formula & symmetry & case & functional & result \\
\hline
intermetallic V2NiCu & P4/mmm & (110) surface, 8.8 Å film & PBEsol & surface energy per unit area 2.66 J/m² \\
indium gallium aluminum arsenide In3Ga2Al2As7 & P1 & - & HSE06 & computed width of the largest electronic gap close to E_F 1.194 eV; computed highest occupied to lowest unoccupied eigenvalue gap 1.194 eV \\